Compound & Symmetry & System & Method & Remark & Result \\
\hline
SiC & P63mc & cleavage on the (0001) plane, 4H polytype, cut between atomic planes 1.89 Å apart, with Si outermost on one side and C on the other & HSE06 on r2SCAN geometries & not checked against measurements; may depend on the slab's thickness & relaxed work of separation W$_{sep}$ in the 1×1 surface cell (both surfaces combined) 7.22 J/m2 \\
hexagonal Co & P6$_3$/mmc, No. 194 & brittle cleavage along a (0001) sheet of Ge solutes occupying Co lattice sites, 1 Ge per 4 primitive in-plane unit cells (planar density 4.78 × 10¹⁴ cm⁻²), electrically neutral cell, fracture plane between layers initially 1.98 Å apart & DFT-PBEsol & not checked against measurements & relaxed work of separation W$_{sep}$ (both surfaces combined) 4.24 J/m2 \\
tetragonal In & I4/mmm, No. 139 & mode I cleavage on (110), body-centred tetragonal structure, cut between atomic planes 2.28 Å apart & PBEsol on rescaled r2SCAN geometries & not checked against measurements; in r2SCAN the structure is unstable, or nearly so, even before it's strained & relaxed work of separation W$_{sep}$ in the 1×1 surface cell (both surfaces combined) 0.998 J/m2; ideal work of separation W$_{sep}$ to create two unrelaxed surfaces 0.999 J/m2; maximum traction under rigid separation (estimated at the r2SCAN peak-traction opening) 5.58 GPa \\
cubic TiN & Fm-3m, No. 225 & mode I cleavage on (110), interlayer spacing 1.50 Å at the cut, mixed Ti/N termination on both faces & PBEsol on rescaled r2SCAN geometries & not checked against measurements; may be of another magnetic state & relaxed work of separation W$_{sep}$ in the 1×1 surface cell (both surfaces combined) 6.05 J/m2; ideal work of separation W$_{sep}$ to create two unrelaxed surfaces 6.81 J/m2; maximum traction under rigid separation (estimated at the r2SCAN peak-traction opening) 48.2 GPa \\
cubic RuAl & Pm-3m, No. 221 & mode I cleavage on (211), interlayer spacing 1.22 Å at the cut, mixed Ru/Al termination on both faces & DFT-r2SCAN & not checked against measurements; r2SCAN probably overstates the clean faces' magnetism & relaxed work of separation W$_{sep}$ in the 1×1 surface cell (both surfaces combined) 5.49 J/m2; ideal work of separation W$_{sep}$ to create two unrelaxed surfaces 5.69 J/m2; σ$_{max}$ of the rigid traction–separation curve 35.2 GPa; crack opening at the maximum of the traction–separation curve 0.6 Å; unrelaxed cleavage energy per broken bond 0.48 eV \\
cubic Fe & Im-3m, No. 229 & brittle cleavage along a (110) sheet of Sb solutes occupying Fe lattice sites, 1 Sb per 4 primitive in-plane unit cells (planar density 4.55 × 10¹⁴ cm⁻²), electrically neutral cell, fracture plane between layers initially 1.97 Å apart & RPBE on rescaled PBEsol geometries & not checked against measurements & relaxed work of separation W$_{sep}$ (both surfaces combined) 2.83 J/m2 \\
hexagonal Be & P6$_3$/mmc, No. 194 & mode I cleavage on (11-20), stepped fracture surface, lateral cell size 3.57 Å by 7.84 Å & RPBE on rescaled r2SCAN geometries & not checked against measurements & work of cleavage into two relaxed surfaces with the energetically most favourable structure found at the r2SCAN level 3.96 J/m2 \\
cubic Al & Fm-3m, No. 225 & brittle cleavage along a (111) sheet of Zn solutes occupying Al lattice sites, 1 Zn per 4 primitive in-plane unit cells (planar density 3.63 × 10¹⁴ cm⁻²), electrically neutral cell, fracture plane between layers initially 2.30 Å apart & r2SCAN+rVV10 on r2SCAN geometries & not checked against measurements & relaxed work of separation W$_{sep}$ (both surfaces combined) 2.16 J/m2 \\
cubic Mo & Im-3m, No. 229 & mode I cleavage on (211), cut across the 1.29 Å interlayer gap & RPBE on rescaled r2SCAN geometries & not checked against measurements & relaxed work of separation W$_{sep}$ in the 1×1 surface cell (both surfaces combined) 5.46 J/m2; ideal work of separation W$_{sep}$ to create two unrelaxed surfaces 6.03 J/m2; maximum traction under rigid separation (estimated at the r2SCAN peak-traction opening) 35.0 GPa \\
Si & Fd-3m & cleavage on the (211) plane, a cut that shares one atomic plane's atoms between the two sides & DFT-r2SCAN & not checked against measurements; may depend on the slab's thickness; the slab may have begun to change phase, so it may depend on the thickness & relaxed work of separation W$_{sep}$ in the 1×1 surface cell (both surfaces combined) 3.33 J/m2 \\
cubic MgO & Fm-3m, No. 225 & mode I cleavage on (100), interlayer spacing 2.10 Å at the cut, mixed Mg/O termination on both faces & DFT-r2SCAN & not checked against measurements & relaxed work of separation W$_{sep}$ in the 1×1 surface cell (both surfaces combined) 2.21 J/m2; ideal work of separation W$_{sep}$ to create two unrelaxed surfaces 2.25 J/m2; σ$_{max}$ of the rigid traction–separation curve 19.9 GPa; crack opening at the maximum of the traction–separation curve 0.38 Å; unrelaxed cleavage energy per broken bond 0.62 eV \\
cubic Cu & Fm-3m, No. 225 & brittle cleavage along a (111) sheet of Fe solutes occupying Cu lattice sites, 1 Fe per 4 primitive in-plane unit cells (planar density 4.52 × 10¹⁴ cm⁻²), electrically neutral cell, fracture plane between layers initially 2.06 Å apart & PBEsol on rescaled r2SCAN geometries & not checked against measurements & relaxed work of separation W$_{sep}$ (both surfaces combined) 3.40 J/m2 \\
trigonal Pd$_2$Al$_3$ & P-3m1, No. 164 & mode I cleavage on (0001), D513 structure, cut between atomic planes 1.50 Å apart, with Al outermost on both sides & DFT-r2SCAN & not checked against measurements & relaxed work of separation W$_{sep}$ in the 1×1 surface cell (both surfaces combined) 3.18 J/m2; ideal work of separation W$_{sep}$ to create two unrelaxed surfaces 3.33 J/m2; σ$_{max}$ of the rigid traction–separation curve 21.4 GPa; crack opening at the maximum of the traction–separation curve 0.6 Å; unrelaxed cleavage energy per broken bond 0.64 eV \\
cubic TiC & Fm-3m, No. 225 & mode I cleavage on (111), interlayer spacing 1.25 Å at the cut, C termination on one face and Ti on the other & DFT-r2SCAN & not checked against measurements; r2SCAN probably overstates the clean faces' magnetism & relaxed work of separation W$_{sep}$ in the 1×1 surface cell (both surfaces combined) 10.25 J/m2; ideal work of separation W$_{sep}$ to create two unrelaxed surfaces 12.36 J/m2; σ$_{max}$ of the rigid traction–separation curve 80.5 GPa; crack opening at the maximum of the traction–separation curve 0.69 Å; unrelaxed cleavage energy per broken bond 2.09 eV \\
PbTe & Fm-3m & cleavage on the (100) plane, cut between atomic planes 3.27 Å apart, with Pb and Te outermost on both sides & HSE06 on r2SCAN geometries & not checked against measurements & relaxed work of separation W$_{sep}$ in the 1×1 surface cell (both surfaces combined) 0.374 J/m2 \\
hexagonal Ru & P6$_3$/mmc, No. 194 & brittle cleavage along a (0001) sheet of Mg solutes occupying Ru lattice sites, 1 Mg per 4 primitive in-plane unit cells (planar density 3.95 × 10¹⁴ cm⁻²), electrically neutral cell, fracture plane between layers initially 2.13 Å apart & DFT-r2SCAN & not checked against measurements & relaxed work of separation W$_{sep}$ (both surfaces combined) 4.79 J/m2 \\
NbAl3 & I4/mmm & cleavage on the (001) plane, D022 structure, cut between atomic planes 2.14 Å apart, with Al outermost on one side and Nb and Al on the other & DFT-r2SCAN & not checked against measurements; may depend on the slab's thickness & relaxed work of separation W$_{sep}$ in the 1×1 surface cell (both surfaces combined) 4.52 J/m2 \\
Si3N4 & P63/m & cleavage on the (10-11) plane, β-Si3N4-type structure, cut between atomic planes 0.26 Å apart, with N outermost on both sides & PBEsol on rescaled r2SCAN geometries & not checked against measurements; may depend on the slab's thickness & relaxed work of separation W$_{sep}$ in the 1×1 surface cell (both surfaces combined) 5.79 J/m2 \\
CdTe & F-43m & cleavage on the (111) plane, cut between atomic planes 2.84 Å apart, with Cd outermost on one side and Te on the other & PBEsol on rescaled r2SCAN geometries & not checked against measurements; may be of another magnetic state; may depend on the slab's thickness & relaxed work of separation W$_{sep}$ in the 1×1 surface cell (both surfaces combined) 1.326 J/m2; ideal work of separation W$_{sep}$ to create two unrelaxed surfaces 1.501 J/m2 \\
cubic TaN & Fm-3m, No. 225 & mode I cleavage on (100), interlayer spacing 2.20 Å at the cut, mixed Ta/N termination on both faces & r2SCAN+rVV10 on r2SCAN geometries & not checked against measurements; in r2SCAN the structure is unstable, or nearly so, even before it's strained; may depend on the slab's thickness; r2SCAN probably overstates the clean faces' magnetism & relaxed work of separation W$_{sep}$ in the 1×1 surface cell (both surfaces combined) 2.56 J/m2 \\
HfSi2 & Cmcm & cleavage on the (010) plane, C49 structure, axes c < a < b, with a stepped cut in a cell of 3.64 × 7.31 Å & DFT-r2SCAN & not checked against measurements & work of cleavage into two relaxed surfaces with the energetically most favourable structure found at the r2SCAN level 3.32 J/m2 \\
C54 TiSi2(001) / about 10 Å of melt-quenched TaN / C54 TiSi2(001) junction & - & the lowest in energy of 3 small samples, listed from the bottom up, close-packed rows parallel, with a the shortest axis and c the longest & RPBE & the same calculation in r2SCAN missed its lab check; a learned potential made the glass; the parted faces rebuild & relaxed work of separation at the weakest rigid cut 2.55 J/m2 \\
cubic Pt & Fm-3m, No. 225 & cleavage along a (111) plane decorated with H interstitials, 1 H per 4 primitive in-plane unit cells (planar density 3.72 × 10¹⁴ cm⁻²), electrically neutral cell, fracture plane between layers initially 2.27 Å apart & RPBE on rescaled r2SCAN geometries & not checked against measurements & relaxed work of separation W$_{sep}$ (both surfaces combined) 1.986 J/m2 \\
MgF2 & P42/mnm & cleavage on the (001) plane, rutile-type structure, cut between atomic planes 1.52 Å apart, with Mg and F outermost on both sides & PBEsol on rescaled r2SCAN geometries & not checked against measurements & relaxed work of separation W$_{sep}$ in the 1×1 surface cell (both surfaces combined) 2.09 J/m2; ideal work of separation W$_{sep}$ to create two unrelaxed surfaces 2.70 J/m2; maximum traction under rigid separation (estimated at the r2SCAN peak-traction opening) 19.7 GPa \\